r²SCAN+rVV10 with its own Born charges and ε∞ run on perovskite modification of CdTiO3, stress-free, space group Pna21, pseudocubic axes a ≤ b ≤ c, single domain at 0 K and fixed strain (remark: this method missed its lab check; the cell is polar, so this may be a frozen ferroelectric's response) finished: static dielectric constant ε_0 in the a direction = 183, static relative permittivity along the b axis = 183, static k value in the c direction = 107
r²SCAN+rVV10 with its own Born charges and ε∞ run on NaCl-type SrO, stress-free, space group Fm-3m, pseudocubic axes a ≤ b ≤ c, single domain at 0 K and fixed strain finished: static dielectric constant ε_0 in the a direction = 16.2, static relative permittivity along the b axis = 16.2, static k value in the c direction = 16.2
DFT (PBEsol) run on perovskite PbHfO3, stress-free, space group R3c, pseudocubic axes a ≤ b ≤ c, single domain at 0 K and fixed strain (remark: not checked against measurements; the cell is polar, so this may be a frozen ferroelectric's response) finished: static dielectric constant ε_0 in the a direction = 74.7, static relative permittivity along the b axis = 74.7, static k value in the c direction = 75.5